r²SCAN predicts that Sc2Rh5BeB2 (P4/mbm) has a ΔHf of -0.9 eV per atom.